First-principles data

Formula, Space group, Case, Theory, Remark, Result
CoPdSi2, P21, -, DFT (PBE), -, DOS within ~0.2 eV of EF 0.422 states/eV per atom
η2-AlCu, C2/m, "(100) surface, 5.9 Å film", DFT (PBEsol), -, DOS within ~0.2 eV of EF 0.416 states/eV per atom
Cu2ZrP2, P-3m1, "(0001) surface, 12.2 Å film", RPBE, -, DOS within ~0.2 eV of EF 0.179 states/eV per atom
(110)-oriented Zr2OsCu surface, "P4/mmm, #123", 9.2 Å film, DFT (PBE), -, DOS within ~0.2 eV of EF 0.784 states/eV per atom
(11-20)-oriented lutetium disilicide surface, "P6/mmm, #191", 10.2 Å film, DFT (PBEsol), -, DOS within ~0.2 eV of EF 0.336 states/eV per atom
FeB-type LaSi, Pnma, -, DFT (PBEsol), -, DOS within ~0.2 eV of EF 0.869 states/eV per atom
(11-20)-oriented TaNbN2 surface, "P-6m2, #187", 7.4 Å film, DFT (PBE), -, DOS within ~0.2 eV of EF 0.462 states/eV per atom
Hf2Ti2CN, "Cmmm, #65", -, rev-vdW-DF2, -, DOS within ~0.2 eV of EF 0.530 states/eV per atom
(010)-oriented Ca2AgZn surface, "Amm2, #38", 8.1 Å film, DFT (PBEsol), -, DOS within ~0.2 eV of EF 0.769 states/eV per atom
(110)-oriented rock-salt titanium carbide surface, "Fm-3m, #225", 6.1 Å film, DFT (PBE), -, DOS within ~0.2 eV of EF 0.230 states/eV per atom
hafnium ditelluride, "P-3m1, #164", "freestanding sheet, 5 layers", r2SCAN meta-GGA, -, DOS within ~0.2 eV of EF 0.215 states/eV per atom
mercury, "P6/mmm, #191", -, DFT (PBEsol), -, DOS within ~0.2 eV of EF 0.152 states/eV per atom; average electron speed at the Fermi level 9.365 10⁵ m/s
SrInAl2Sb, P3m1, "(11-20) surface, 6.8 Å film", DFT (PBE), doubtful, DOS within ~0.2 eV of EF 0.477 states/eV per atom
(001)-oriented face-centered cubic ruthenium surface, -, 13.1 Å film, DFT-LDA, -, DOS within ~0.2 eV of EF 1.304 states/eV per atom
NbNiSi, F-43m, "(110) surface, 6.0 Å film", DFT (PBE), -, DOS within ~0.2 eV of EF 0.590 states/eV per atom
(010)-oriented marcasite-type cobalt ditelluride surface, -, 9.4 Å film, DFT (PBEsol), -, DOS within ~0.2 eV of EF 0.767 states/eV per atom; spin polarization P close to the Fermi level -4.54 %
PtSSe, "C2/m, #12", -, rev-vdW-DF2, doubtful, DOS within ~0.2 eV of EF 0.128 states/eV per atom
(10-10)-oriented Pt2Al3 surface, "P-3m1, #164", 14.6 Å film, vdW-DF-cx, -, DOS within ~0.2 eV of EF 0.249 states/eV per atom
(001)-oriented WMo2 surface, "Fmmm, #69", 6.7 Å film, optB86b-vdW, -, DOS within ~0.2 eV of EF 0.966 states/eV per atom
(010)-oriented HfTiSi2 surface, "P21/m, #11", 9.2 Å film, DFT (PBEsol), -, DOS within ~0.2 eV of EF 0.477 states/eV per atom
NiTe, -, "(10-10) film, about 10 Å thick, with Se for the outermost Te", DFT-LDA, -, DOS within ~0.2 eV of EF 0.614 states/eV per atom
TiReSi, -, "(10-10)-oriented film, about 8 Å thick (on the ordered crystal's own axes), with Mo for the outermost Re", r2SCAN+SOC, -, DOS within ~0.2 eV of EF 0.841 states/eV per atom
(001)-oriented HfNbO4 surface, "I41/a, #88", 5.2 Å film, DFT (PBE), -, DOS within ~0.2 eV of EF 0.824 states/eV per atom
h-TiAl2, -, -, DFT (PBE), -, DOS within ~0.2 eV of EF 0.440 states/eV per atom
HfSTe, "P3m1, #156", -, DFT-LDA, -, DOS within ~0.2 eV of EF 0.243 states/eV per atom; average electron speed at the Fermi level 3.962 10⁵ m/s
(111)-oriented bcc gold surface, -, 13.1 Å film, PBE+SOC, -, DOS within ~0.2 eV of EF 0.282 states/eV per atom
rutile iridium oxide, -, -, BLYP, -, DOS within ~0.2 eV of EF 0.537 states/eV per atom
potassium hexafluororhodate(IV), -, "(10-10)-oriented film, about 10 Å thick", DFT (PBEsol), -, DOS within ~0.2 eV of EF 0.816 states/eV per atom; spin polarization P close to the Fermi level -98.00 %; maximum site-projected spin moment 0.524 μB
VSnS4, "P2/m, #10", "freestanding sheet, 1 layer", PBE+D3(BJ), -, DOS within ~0.2 eV of EF 0.440 states/eV per atom; spin polarization P close to the Fermi level 69.49 %; maximum site-projected spin moment 0.739 μB
(10-10)-oriented Al2Cu surface, "P-3m1, #164", 9.8 Å film, r2SCAN meta-GGA, doubtful, DOS within ~0.2 eV of EF 0.330 states/eV per atom
MnP-type CrP, Pnma, "(001) surface, 5.9 Å film", DFT (PBE), doubtful, DOS within ~0.2 eV of EF 1.390 states/eV per atom
Ni2GeSi, "Pmc21, #26", -, r2SCAN meta-GGA, -, DOS within ~0.2 eV of EF 0.287 states/eV per atom